Computed values

PET-OMAD-S (machine-learned potential) predicts that PbSiGe₂ [P4̄m2] (remark: without LO-TO splitting) has a maximum zone-center phonon frequency (no LO-TO splitting) of 346 cm^-1.
DFT (LDA) predicts that K₂TaBiO₆ [P4/mmm] (remark: doubtful: it includes the strain energy of another functional's geometry) has a ΔH_f of -2.20 eV/atom.